{"compound": "V₁₀NiPt", "space_group": "P1̄", "method": "r2SCAN", "mean separation ⟨d⟩ between nickel and its 14 closest neighbors [Å]": 2.746}